Compound & Symmetry & Functional & Result \\
\hline
Tl2MnTeO6 & P-31c & r2SCAN+U+rVV10 & calculated E_g^dir 1.40 eV; calculated E_g (with SOC) 1.02 eV \\
NaTlSn2F6 & R3 & hybrid DFT (HSE06) & calculated E_g^dir 4.56 eV; calculated E_g (with SOC) 3.92 eV; calculated lowest direct energy gap with spin–orbit effects 4.34 eV \\
AlSbO3 & R-3 & hybrid DFT (HSE06) & calculated E_g^dir 4.73 eV; calculated E_g (with SOC) 3.82 eV; calculated lowest direct energy gap with spin–orbit effects 4.73 eV \\
ZnMnSn2O6 & R3 & hybrid DFT (HSE06) & calculated E_g^dir 2.13 eV; calculated E_g (with SOC) 2.13 eV \\
Li5Ni3Ti2O10 & P-1 & hybrid DFT (HSE06) & calculated E_g^dir 1.96 eV \\
CrB2O6 & Ibam & hybrid DFT (HSE06) & calculated E_g^dir 2.74 eV; calculated E_g (with SOC) 2.74 eV \\
C9H9N5O & P-1 & hybrid DFT (HSE06) & calculated E_g^dir 2.47 eV; calculated E_g (with SOC) 2.47 eV \\
Ce3PN5 & I4/mcm & hybrid DFT (HSE06) & calculated E_g^dir 0.23 eV \\
C16H10N4O8Zn2 & P21/c & hybrid DFT (HSE06) & calculated E_g^dir 3.19 eV; calculated E_g (with SOC) 3.19 eV \\
Ba2ZnSi2S7 & C2/c & hybrid DFT (HSE06) & calculated E_g^dir 3.94 eV; calculated E_g (with SOC) 3.90 eV \\
Cs2Pt3Se4 & Fmmm & GW (G0W0@r2SCAN) & calculated E_g^dir 2.40 eV; quasi-particle pole strength at the valence band top 0.76; spectral weight of the quasiparticle peak at the CBM 0.78; calculated E_g (with SOC) 2.27 eV; calculated lowest direct energy gap with spin–orbit effects 2.37 eV \\
Tl6ICl5 & C2/m & hybrid DFT (HSE06) & calculated E_g^dir 2.78 eV; calculated E_g (with SOC) 2.54 eV; calculated lowest direct energy gap with spin–orbit effects 2.54 eV \\
GdPuBr6 & C2 & hybrid DFT (HSE06) & calculated E_g^dir 3.48 eV \\
Rb2BeSiO4 & Fddd & hybrid DFT (HSE06) & calculated E_g^dir 6.11 eV; calculated E_g (with SOC) 6.11 eV \\
PbScPuO6 & P-31c & hybrid DFT (HSE06) & calculated E_g^dir 2.39 eV \\
LiAc3Cr2O9 & C2 & hybrid DFT (HSE06) & calculated E_g^dir 2.62 eV; calculated E_g (with SOC) 2.57 eV \\